Calculated properties

When the removal of one surface atom as RuOF4(g) on Ru(0001)-(2×2)-O (0.25 ML, hcp sites) after adsorption of 7.9 F/nm² (surface area of 1.01 nm² per cell) is calculated with r²SCAN+rVV10 (remark: not checked against measurements; an upper bound), the removal energy (at the easiest site found, with any ligands taken from the surface) is 8.05 eV.